First-principles data

Q: What does r2SCAN ΔSCF on r2SCAN+rVV10 geometries give for a Hf atom (bonded to 4 I, and to Ge of the surface) of intact adsorbed HfI4 on bare Ge(100) in the p(2×2) buckled-dimer reconstruction (surface coverage 0.78 nm⁻²) (remark: not checked against measurements; less sure for a transition metal in a compound)?
A: The initial-state term of ΔE<sub>B</sub>(Hf 4f7/2) relative to Hf attached to 4 I in HfI<sub>4</sub> gas is 0.24 eV.

Q: What does rev-vdW-DF2 give for CoCp2 adsorbed on bare Pt(111) (molecularly adsorbed at 0.94 per nm²) (remark: partly dissociated, with a bond stretched by over 18%)?
A: The shortest adsorbate–surface Co–Pt distance is 2.44 Å.

Q: What does ωB97M-V//ωB97X-D3(BJ) give for the oxidative addition reaction Ru(CH<sub>2</sub>CHCHCH<sub>2</sub>)(CO)<sub>2</sub> + H<sub>2</sub>O → RuH(CH<sub>2</sub>CHCHCH<sub>2</sub>)(OH)(CO)<sub>2</sub> in the gas phase?
A: The Eckart tunneling correction factor for the highest transition state at 100 °C is 2.4, the Eckart tunneling correction factor for the highest transition state at 200 °C is 1.7, the Eckart tunneling correction factor for the highest transition state at 300 °C is 1.4 and the Eckart tunneling correction factor for the highest transition state at 400 °C is 1.3.

Task: estimate the LDA on PBEsol geometries result for randomly placed Si vacancies in dicobalt silicide (Co<sub>2</sub>Si) (Pnma, #62) (defect concentration 9% on the Si sublattice, 3.1 per 100 sites overall, FM starting configuration) (remark: any ferromagnetism of this host is weak, and may not be real).
Answer: average magnitude of the atomic magnetic moments 0.14 Bohr magnetons and largest local magnetic moment magnitude 1.16 Bohr magnetons

Q: What does PBEsol on r2SCAN geometries give for the recoil ejection of Hf from the surface of rearranged form of bare monoclinic HfO2(001), then modified (O replaced by S: 0.9 per nm²) (kick along the outward normal to the Hf atom, which has 5 Hf-O and 1 Hf-S bonds to the surface and lies 0.88 Å below the highest atom, 1.06 nm² cell at 0 K) (remark: not checked against measurements)?
A: The rigid dissociation energy for loss of neutral Hf (no atoms relaxed) is 23.46 eV.

Q: What does HSE06 on r2SCAN geometries give for C on Si's site at the Frank partial of vacancy type in silicon (Si) (Fd-3m, #227) (Burgers vector 1/3⟨111⟩, line along ⟨110⟩, fault plane (111), core structure: 5/7 ring, with every atom fourfold, one defect per 15.4 Å of line) (remark: not checked against measurements)?
A: The ground-state charge of the core-segregated defect with E<sub>F</sub> at the middle of the band gap is 0.00 e and the stable q (bulk site, E<sub>F</sub> − E<sub>V</sub> = E<sub>g</sub>/2) is 0.00 e.

Q: What does r2SCAN+rVV10 give for the band of the umbrella of CH3 bonded to C (3 modes per cell) at the reacting site before the step O-SiH2(NHtBu)* + H2O → O-SiH2(OH)* + tBuNH2 (earlier: SiH2(NHtBu)2 binds at O-H and loses NHtBu as tBuNH2) on amorphous InGaZnO<sub>4</sub> surface with 6.9 OH groups per nm² (1.2 nm² per periodic cell) (remark: such values missed their lab check in r2SCAN+rVV10; one small patch, and a learned potential made the glass)?
A: The ω<sub>harm</sub> (lowest mode of the band) is 1377 cm-1, the harmonic wave number of the uppermost mode in the band is 1406 cm-1, the harmonic wavenumber for polarization perpendicular to the surface is 1385 cm-1 and the harmonic wavenumber for an electric field parallel to the surface is 1391 cm-1.

Q: What does optB88-vdW//rev-vdW-DF2 give for the transfer of one hydrogen atom from HCHO* to the surface, leaving HCO*, on Rh(111) initially covered with 1.9 EtCp groups/nm² (slab cell with a surface area of 1.57 nm²) (remark: the same calculation in rev-vdW-DF2 missed its lab check on clean surfaces' barriers; any barrier to entering the layer is left out)?
A: The apparent activation energy relative to the gas-phase reactant is -0.86 eV.

Task: estimate the optB88-vdW//rev-vdW-DF2 result for Al(N(CH<sub>3</sub>)<sub>2</sub>)3F on Al/Ru-terminated RuAl(110) (remark: the same calculation in rev-vdW-DF2 missed its lab check).
Answer: formation energy w.r.t. Al(s) + CH<sub>4</sub>(g) + NH<sub>3</sub>(g) + HF(g) + H<sub>2</sub>(g) 0.30 eV

Q: What does hybrid DFT (HSE06) give for an O vacancy holding two H in amorphous In-Ga oxide (In:Ga = 1:5) (E<sub>F</sub> at the conduction band edge, referenced to half the total energies of O<sub>2</sub> and H<sub>2</sub>) (remark: a learned potential made the glass; not checked against measurements)?
A: The standard deviation of the formation energy over sites, charge state +2 is 0.48 eV.

Task: estimate the DFT (r2SCAN) result for the point defect F<sub>O</sub> in α-aluminium oxide (R-3c, #167) (net magnetization 1 μB (q = 0), 0 μB (q = -1)) (remark: one charge is never the lowest (negative U); it has rearranged away from the named sites; one vibration describes it poorly; from an extrapolated curve; such values missed their lab check).
Answer: Huang–Rhys factor in charge state -1, starting from the geometry of charge state 0 50

Task: estimate the r2SCAN on r2SCAN+rVV10 geometries result for a surface Cu atom (bonded to 8 Cu, and to 2 Si of the adsorbate; 0.1 Å above the adsorbate-free surface's top heavy atom) beside reacted Si2H6 (split into 2 × SiH3 (on Cu)) on clean (100) surface of copper (surface coverage 0.99 nm⁻²) (remark: other products may be lower).
Answer: atoms-in-molecules (AIM) charge on Cu in the ground state -0.07 e and Bader charge on Cu in the core-hole state, including the charge of the hole 0.45 e

Task: estimate the RPBE//rev-vdW-DF2 result for H2O adsorbed on Ru(10-15) precovered with 1.8 (Cp) per nm² (1.69 nm² cell) (remark: the same calculation in rev-vdW-DF2 missed its lab check on clean surfaces).
Answer: binding energy to the surface (negative if bound) -0.20 eV

Q: What does hybrid DFT (HSE06) give for the Mg<sub>Al</sub>–V<sub>Al</sub> pair in wurtzite aluminum nitride (charge 0, spin 1, about Cs symmetry, nucleus: Al with 4 N at 1.83 to 1.89 Å, 1.89 Å from the atom with the most spin, mean of 2 alike) (remark: the ground state is unsure; may be spin-contaminated; the isotropic part lacks core polarization)?
A: The smallest-magnitude principal value of the ²⁷Al hyperfine tensor is -12.5 MHz, the ²⁷Al principal hyperfine constant A<sub>ii</sub> (middle in magnitude) is -14.1 MHz and the largest-magnitude principal component of A(²⁷Al) is -14.8 MHz.

Task: estimate the r2SCAN+rVV10 result for Na/In co-doped zinc-blende ZnO (4.17% Na and 4.17% In, as fractions of cation sites) (stress-free, Zn<sub>44</sub>Na<sub>2</sub>In<sub>2</sub>O<sub>48</sub> SQS supercell, one configuration).
Answer: cell volume normalized per cation site 23.92 Å³

Q: What does PBEsol on HSE06 geometries give for Cr on Ga's site in zinc-blende GaAs (F-43m) (charge 0, spin 3/2, about C3v symmetry, nucleus: As with 4 Ga at 2.45 to 2.46 Å, 6.18 Å from the atom with the most spin, mean of 6 alike)?
A: The Voronoi atomic spin population ρ is -0.013 electrons.

Task: estimate the r2SCAN+rVV10//rev-vdW-DF2 result for SiHCl<sub>2</sub>* on Si-terminated tetragonal WSi<sub>2</sub>(112) with O* preadsorbed at 12.9 nm⁻² (slab cell with a surface area of 1.24 nm²) (remark: the same calculation in rev-vdW-DF2 missed its lab check on clean surfaces; the surface itself rearranges; may include a further rebuilding of the surface).
Answer: formation energy E<sub>f</sub> with respect to gaseous HCl, SiH<sub>4</sub> and H<sub>2</sub> -2.03 eV

Task: estimate the DFT (r2SCAN) result for InAlP2 (P-4m2) with Te on 6.25% of the P sites (1.4×10²¹ cm⁻³) (ordered alloy, periodic array of neutral dopants, at the undoped r2SCAN lattice, no spin-orbit coupling) (remark: not checked against measurements; the sampled k-points may miss some valleys).
Answer: Fermi energy measured from the bottom of the conduction band in the dopant-free host with as many added electrons and a uniform neutralizing background 0.383 eV

Task: estimate the r2SCAN+rVV10 result for the band of the umbrella of CH3 bonded to N (2 modes per cell) at the reacting site after the step SiMe3(NMe2) → SiMe3* + NMe2* on clean (111) surface of aluminum (1.1 nm² per periodic cell) (remark: such values missed their lab check in r2SCAN+rVV10; the product may have lower forms).
Answer: harmonic band position averaged over modes with intensities as weights 1438 cm-1 and harmonic wavenumber with deuterium substituted for hydrogen 1098 cm-1

Q: What does binary-encounter-Bethe (BEB) theory on G0W0 levels//ωB97X-D3(BJ) give for gaseous Ru(PhEt)(C4H6) (name: (butadiene)(ethylbenzene)ruthenium) (remark: not checked against measurements)?
A: The total electron-impact ionization cross section at 50 eV is 38.1 Å², the total electron-impact ionization cross section at 70 eV is 39.7 Å², the total electron-impact ionization cross section at 100 eV is 38.2 Å², the total electron-impact ionization cross section at 200 eV is 29.9 Å², the total electron-impact ionization cross section at 500 eV is 17.4 Å² and the total electron-impact ionization cross section at 1000 eV is 10.5 Å².

Task: estimate the PBEsol ΔSCF on r2SCAN geometries result for the Si<sub>C</sub>–F<sub>i</sub> pair in 4H-silicon carbide (P6<sub>3</sub>mc, #186) (4H polytype, charge +1, on the C site with 4 Si at 1.89 Å, atom: F with 2 Si at 1.64 to 1.67 Å, part of the defect) (remark: such values missed their lab check, which had only other elements).
Answer: F 1s binding energy minus that of fluorine substituting for carbon in charge state +1 0.45 eV

Q: What does r2SCAN on HSE06 geometries give for the Ga<sub>Sn</sub>–In<sub>Sn</sub> pair in tetragonal rutile stannic oxide (q = -1, S = 1/2, approximate Cs symmetry)?
A: The N↑ − N↓ summed over all Ga atoms is -0.01 electrons, the N↑ − N↓ summed over all In atoms is -0.01 electrons, the N↑ − N↓ summed over all O atoms is 1.03 electrons and the N↑ − N↓ summed over all Sn atoms is -0.01 electrons.

Q: What does r2SCAN on r2SCAN+rVV10 geometries give for an Al atom (in C6H20AlN3; bonded to 3 N, and to O of the surface) of reacted Al(NMe2)3 (turned into C6H20AlN3 (with H2 from the slab, on O)) on alpha-quartz SiO<sub>2</sub>(0001) bearing 9.7 geminal silanol groups per square nanometer (surface coverage 0.70 nm⁻²) (remark: other products may be lower)?
A: The atoms-in-molecules (AIM) charge on Al in the ground state is 2.43 e, the Bader charge on Al in the core-hole state, including the charge of the hole is 2.79 e and the screening electrons gained by the adsorbate with the core hole (Bader count, which overstates charge transfer) is 0.17.

Task: estimate the HSE06//r2SCAN+rVV10 result for Os_1 on monolayer WSe<sub>2</sub> (remark: the same calculation in r2SCAN+rVV10 missed its lab check on barriers; the adatom is metastable, as it's lower once it enters or rearranges the surface; assumes that the spin changes freely along the path).
Answer: hopping barrier along the easiest diffusion direction 0.922 eV